DFT results

B20-type manganese monogermanide, neutral vacant Mn site, manganese-rich environment by r2SCAN → formation energy E_f 0.93 eV